In experiments on YScO3 (perovskite, Pnma), the density is 4.931 g/cm³ (from unit-cell volume).
Task: estimate the PBE result for YScO3 [R-3c].
Answer: density 4.216 g/cm³, mean distance to the nearest neighbour 2.030 Å, lattice constant a 5.746 Å, lattice constant c 15.03 Å and mean distance from the Y site to its 6 nearest neighbours 2.266 Å

Task: estimate the PBE result for Ga3SbAs2 [P3m1].
Answer: density 5.144 g/cm³, mean distance to the nearest neighbour 2.520 Å, lattice constant a 4.183 Å, lattice constant c 10.24 Å and mean distance from the Sb site to its 4 nearest neighbours 2.632 Å

In the lab, Ni2Si (P63/mmc) shows a density of 7.88 g/cm³ (θ, hexagonal, X-ray) and a = 3.805, c = 4.89 Å (Ni2In type, high-temperature θ form).
Task: estimate the PBE result for hexagonal Ni2Si.
Answer: density 7.299 g/cm³, mean distance to the nearest neighbour 2.338 Å, lattice constant a 3.913 Å, lattice constant c 4.992 Å and mean distance from the Si site to its 11 nearest neighbours 2.478 Å

Task: estimate the rev-vdW-DF2 result for GaB3N2As2 [Pmm2].
Answer: density 3.878 g/cm³, mean distance to the nearest neighbour 1.643 Å, lattice constant a 3.136 Å, lattice constant b 6.941 Å, lattice constant c 5.508 Å and mean distance from the As site to its first shell of neighbours 1.963 Å

Measurements on YNaCs2Cl6 (Fm-3m) find a = 10.732 Å (elpasolite (cubic K2NaAlF6 type), powder X-ray diffraction).
Q: What does PBEsol give for YNaCs2Cl6 [Fm-3m]?
A: The density is 3.240 g/cm³, the mean distance to the nearest neighbour is 2.848 Å, the lattice constant a is 10.66 Å and the mean distance from the Cl site to its 2 nearest neighbours is 2.664 Å.

Q: What does PBE give for Ni3HfSi3Ge [Pm]?
A: The density is 7.663 g/cm³, the mean distance to the nearest neighbour is 2.403 Å, the lattice constant a is 4.814 Å, the lattice constant b is 3.786 Å, the lattice constant c is 6.134 Å and the β of the conventional cell is 97.46 °.

Q: What does PBE+D3(BJ) give for AsSbSeTe2 [R3m]?
A: The density is 6.415 g/cm³, the mean distance to the nearest neighbour is 2.886 Å, the lattice constant a is 4.069 Å, the lattice constant c is 28.75 Å and the mean distance from the As site to its 6 nearest neighbours is 2.840 Å.

Q: What does PBE+D3(BJ) give for BiSbSe3 [Cm]?
A: The density is 7.042 g/cm³, the mean distance to the nearest neighbour is 2.724 Å, the lattice constant a is 14.65 Å, the lattice constant b is 4.000 Å, the lattice constant c is 9.159 Å and the β of the conventional cell is 93.93 °.

Task: estimate the PBE result for AgRu [P-6m2].
Answer: density 10.99 g/cm³, mean distance to the nearest neighbour 2.745 Å, lattice constant a 2.745 Å, lattice constant c 4.839 Å and mean distance from the Ru site to its 12 nearest neighbours 2.818 Å

Experimentally, Ge (diamond, Fd-3m) has a density of 5.32 g/cm³ (298 K).
Q: What does PBEsol give for beta-tin Ge [I41/amd]?
A: The density is 6.576 g/cm³, the mean distance to the nearest neighbour is 2.656 Å, the lattice constant a is 5.125 Å, the lattice constant c is 2.793 Å and the shortest distance from Ge to another atom is 2.656 Å.

Task: estimate the r2SCAN result for Hf3Si3N8 [C2].
Answer: density 7.486 g/cm³, mean distance to the nearest neighbour 1.793 Å, lattice constant a 9.278 Å, lattice constant b 7.334 Å, lattice constant c 6.596 Å and β of the conventional cell 133.7 °

Q: What does LDA give for In6AsSb5 [P3m1]?
A: The density is 5.819 g/cm³, the mean distance to the nearest neighbour is 2.749 Å, the lattice constant a is 4.522 Å, the lattice constant c is 22.11 Å and the mean distance from the In site to its 4 nearest neighbours is 2.769 Å.

Task: estimate the PBE result for V2SrBaS6 [P-6m2].
Answer: density 3.955 g/cm³, mean distance to the nearest neighbour 2.565 Å, lattice constant a 6.652 Å, lattice constant c 5.689 Å and mean distance from the V site to its 6 nearest neighbours 2.375 Å

Task: estimate the PBEsol result for Hf4Ti4CN7 [Amm2].
Answer: density 9.953 g/cm³, mean distance to the nearest neighbour 2.157 Å, lattice constant a 4.389 Å, lattice constant b 8.786 Å, lattice constant c 8.787 Å and mean distance from the Hf site to its 6 nearest neighbours 2.204 Å

Q: What does r2SCAN give for HfTiVN3 [P-3m1] (P-3m1 order with 33% unlike pairs)?
A: The density is 8.881 g/cm³, the mean distance to the nearest neighbour is 2.136 Å, the lattice constant a is 3.066 Å and the lattice constant c is 14.67 Å.

Task: estimate the PBE result for AlInNSb [Cm].
Answer: density 5.637 g/cm³, mean distance to the nearest neighbour 2.032 Å, lattice constant a 5.445 Å, lattice constant b 5.576 Å, lattice constant c 5.883 Å and β of the conventional cell 113.7 °